First-principles data

In2 Mg6 N1(111) surface (space group Fm$\bar{3}$m), 5.1 Å film by DFT-HSE06 (remark: doubtful) => work function 3.93 eV
Ge3SiC (space group Cm), Al substituting for Si (next to 1 C), 16.7% Al by DFT-PBEsol => density of states within about 0.4 eV of the Fermi level 0.092 states/eV per atom
Fe1 Zn2 (space group Cmcm) by DFT-r2SCAN => volume 13.1 Å³/atom
P2 Y1 Zr1(10$\bar{1}$0) surface (space group R$\bar{3}$m), 8.8 Å film by DFT-r2SCAN => work function 3.86 eV